monoclinic LaYC2I2 (Cm, monoclinic), atomically thin sheet, 1 ML by optB88-vdW (remark: doubtful) => work function 4.7 eV
(110)-oriented rock-salt europium monoxide surface, slab thickness = 3.5 Å by GGA-PBEsol => work function 2.3 eV [experiment: EuO (Fm-3m): work function = 2 eV]
(100)-oriented orthorhombic Ni2GeSi surface (Pmn2_1, orthorhombic), slab thickness = 5.1 Å by GGA-PBE => work function 4.5 eV
(100)-oriented orthorhombic Hf2Mo2CN surface (Cmmm, orthorhombic), slab thickness = 7.0 Å by GGA-PBE => work function 3.7 eV
(100)-oriented tetragonal dicopper antimonide surface (P4/nmm, tetragonal), slab thickness = 9.9 Å by vdW-DF2 => work function 4.6 eV
(10-10)-oriented stage-1 LiC6 surface, slab thickness = 7.5 Å by optB88-vdW => work function 5.9 eV
fluorite-type CoSi2 (Fm-3m), (111) surface, 12.3 Å film by RPBE => work function 4.9 eV [experiment: CoSi2 (Fm-3m): work function = 4.4 eV]
HfSnS2Se2, substitutional Cl on the S site in a sheet, 8.33% Cl-doped by LDA => work function 6.0 eV
SnMgTiTe4, neutral antisite Sn on the Mg sublattice in a sheet, 28-atom host supercell by r²SCAN (remark: doubtful) => work function 5.1 eV
(010)-oriented monoclinic W3Ge2Si4 surface (C2/m, monoclinic), slab thickness = 9.2 Å by RPBE => work function 4.3 eV
NbSSe (P63mc), sheet, 4 layers by r²SCAN (remark: doubtful) => work function 5.8 eV
(001)-oriented orthorhombic NiAl2 surface (Immm, orthorhombic), slab thickness = 16.0 Å by LDA => work function 4.2 eV
(100)-oriented tetragonal CeNi2Ge2 surface (I4/mmm, tetragonal), slab thickness = 6.1 Å by GGA-PBEsol => work function 3.9 eV
(010)-oriented orthorhombic WMo surface (Cmmm, orthorhombic), slab thickness = 11.2 Å by r2SCAN+rVV10 => work function 4.7 eV
(0001)-oriented trigonal LiAg2 surface (P-3m1, trigonal), slab thickness = 20.5 Å by GGA-PBEsol => work function 4.1 eV
FeTeS (Pmn21), (100) surface, 9.0 Å film by GGA-PBEsol (remark: doubtful) => work function 4.9 eV